DFT-LDA run on MgHgZnS3 (space group Imm2) finished: mh* (harmonic average over directions) = 0.356 m_0
r²SCAN run on wurtzite aluminium nitride (space group P6_3mc, hexagonal), +1% uniaxial strain along [0001] finished: mean strain normal to the load axis = -0.182 %